monoclinic intermetallic Ti4Ir7Co in C2/m, No. 12, at 5 GPa | PBEsol | first-shell Ir bond distance (max.): 3.008 Å | dilatation ΔV/V: -1.793 %